Calculated properties

L12 Pt$_{3}$Al by MEAM (force field) => volume 14.5 Å³ per atom